Calculated properties

Q: What does PBEsol+SOC give for cubic TaCo4Au (F-43m)?
A: The calculated band gap is 0.00 eV.

Task: estimate the PBEsol+D3(BJ) result for Zn4HgSeTe4 (P1).
Answer: calculated smallest direct gap 0.593 eV

Q: What does PET-MAD-S 1.6 (machine-learned potential) give for In4BiTe3 (I4/mmm)?
A: The volume is 30.2 Å³ per atom.

Q: What does HSE06 give for trigonal Ta2Ru (P-3m1)?
A: The density of states within about 0.2 eV of the Fermi level is 0.254 states/eV per atom.

Task: estimate the HSE06+D3 result for rhombohedral C4Cl3CoO4Si (R3) (uniaxially strained by +1.5% along [11-20]).
Answer: calculated band gap 5.42 eV

Q: What does r2SCAN give for Ti4RhCo3 (P4/mmm)?
A: The magnetic moment is 0.43 μB per atom.

Q: What does r2SCAN give for trigonal BaZrPd2Sb2 (P-3m1)?
A: The formation energy is -0.98 eV per atom.

Q: What does rMS-RPBEl give for Sr2Se3 (P-1)?
A: The formation energy is -1.56 eV per atom.

Q: What does LDA give for cubic NbAlF3 (Pm-3m) (constrained to the NbGaF3 lattice)?
A: The calculated band gap is 0.00 eV.

Q: What does SevenNet-0+D3(BJ) (machine-learned potential) give for trigonal Ba2CaSe3 (P-3m1)?
A: The volume is 32.0 Å³ per atom.

Task: estimate the PBEsol result for monoclinic Ti3Nb2C4 (C2/m) (-2.4% biaxial strain parallel to (010)).
Answer: volume 11.0 Å³ per atom

Q: What does r2SCAN+rVV10 give for monoclinic TiSnPtTe6 (Cm) (-3.6% biaxial strain parallel to (010)) (remark: doubtful: two programs disagree under rev-vdW-DF2)?
A: The energy relative to the unstrained cell is 15.46 meV/atom.